Within N12, Ir₆NiRu (Cmmm, #65) (remark: doubtful: it includes the strain energy of another functional's geometry) is found to have a mixing energy relative to Ir₃Ni and Ir₃Ru in the I4/mmm structure of 11.90 meV per atom.